DFT results

We ran r²SCAN ΔSCF on a Zn atom (neighbours O at 1.96, 1.97, 2.02 and 2.37 Å; H at 1.64 Å; nearest metal In at 2.97 Å; 1.64 Å from the defect) at interstitial H (charge -1; as H on metal; nearest metals Zn at 1.6 Å, In at 1.8 Å, Zn at 2.3 Å, Zn at 3.3 Å and In at 3.4 Å) in non-crystalline In-Zn oxide of metal composition In:Zn = 1:2 (remark: not checked against measurements; a learned potential made the glass; usually not the lowest form at this charge; without the cell's charged background, about 0.2 eV higher per unit of positive charge) and found that its ΔEB(Zn 2p) with respect to the pristine-film Zn average is -0.02 eV.
We ran HSE06 on r²SCAN geometries on an O atom (bonded to 1 In and 2 Ga at 1.83 to 2.03 Å) in amorphous In-Ga oxide (In:Ga = 1:2) (defect-free, quenched sample 4) (remark: such values missed their lab check; a learned potential made the glass) and found that its C_Q(¹⁷O) is 5.52 MHz.
When the O atom (of those within 4 Å) whose 1s level changes most at an O vacancy (charge 0) in amorphous indium gallium zinc oxide with an atomic ratio of In:Ga:Zn = 2:3:1 is calculated with r²SCAN (remark: such values missed their lab check; a learned potential made the glass; some sites may ionize in a larger cell; some sites include a lasting rearrangement of the glass), the ¹⁷O C_Q magnitude (mean of 32 sites) is 4.05 MHz, the 32-site minimum of the magnitude of C_Q = eQV_zz/h for O-17 is 1.06 MHz, the maximum magnitude of the ¹⁷O quadrupolar coupling constant C_Q over 32 sites is 5.65 MHz, the 1σ scatter of absolute ¹⁷O C_Q values over 32 sites is 1.14 MHz, the unsigned ¹⁷O QCC (C_Q), avg. of the 6 O(2 In, 1 Ga) sites is 4.40 MHz and the average of abs(C_Q) for oxygen-17 over the 3 sites where it is bound to 2 In, 1 Ga and 1 Zn is 2.32 MHz.
When the etch step (*O)3SiH + HF(g) + H2O(g) → (*O)2SiHF + *OH + H2O(g) (HF breaking the Si-O back bond, with H2O as the proton's relay) on α-cristobalite SiO2(101) with 4.9 Si-H per nm² (1.63 nm² supercell) is calculated with transition-state theory on r²SCAN+rVV10 (remark: this method missed its lab check on barriers), the log10 k (k in s⁻¹, reaction from the adsorbed state, 25 °C) is -1.6, the log10 k (k in s⁻¹, reaction from the adsorbed state, 250 °C) is 3.5 and the log10 k (k in s⁻¹, reaction from the adsorbed state, 600 °C) is 6.2.